Simulation summary

When RbTlSn2O3 [P213] is calculated with DFT (r2SCAN), the cell volume per atom is 23.3 A^3/atom. We ran DFT (r2SCAN) on MoN8Zr7 [Fm-3m] and found that its E_form is -1.73 eV/atom. We ran DFT (r2SCAN) on Ge2Zr (10-10) [P6_222] and found that its surface energy per unit area is 1.30 J/m^2. We ran DD-RSH-CAM with spin-orbit coupling on B3BaNaO9Tl2 [R3] and found that its computed band gap is 3.81 eV. We ran DFT (r2SCAN) on Pd15Se2 [Cmmm] and found that its cell volume per atom is 15.7 A^3/atom. When IrSbPS4Cl3 [P-1] is calculated with r²SCAN+rVV10, the cell volume per atom is 25.5 A^3/atom. When Ag16Cd7I2Mn2S6Sn7Te24 [Cm] is calculated with r²SCAN+rVV10, the modulus of elasticity in tension is 33 GPa. When Fe2TiSi [Fm-3m] is calculated with RPA on RPBE's orbitals, for r²SCAN's lowest face, the RPA surface energy is 2.91 J/m^2. When AlCsN5Si2Ta [Cm] is calculated with DFT (r2SCAN), the cell volume per atom is 21.6 A^3/atom. When FeSi [Pnma] is calculated with DFT (r2SCAN), the crystallographic density Dx is 5.79 g cm⁻³, the E_compound − E_competing phases is 99 meV per atom, the cohesive energy (E_coh) is 4.84 eV/atom and the total DOS at the Fermi energy is 0.50 per eV per atom. When FeSi (P213) is measured, the density is 6.1 g/cm³ (300 K). We ran r²SCAN+rVV10 on F2Mg3N2O2Se6Y6 [P-1] and found that its cell volume per atom is 18.4 A^3/atom. When PdY3 (010) [Pnma] is calculated with DFT (r2SCAN), the vacuum work function is 2.89 eV.